Computed values

GGA-PBE run on AlGa₂PAs₂ [Imm2] finished: average electron effective mass = 0.07 m₀
revPBE+D3(BJ) run on ordered K₀.₅Rb₀.₅AlGeO₄ [P3] finished: average electron effective mass = 0.47 m₀